compound & symmetry & system & functional & calculated band gap [eV] & experiment \\
\hline
rocksalt magnesium oxide (110) surface & - & t_film = 22.5 Å & DFT-PBE & 2.14 & bulk MgO (magnesia, Fm-3m): band gap 7.8 eV \\
Cd2 Hg1 S2 Se1 (11-20) surface & P3m1, no. 156 & t_film = 4.2 Å & HSEsol & 2.62 & - \\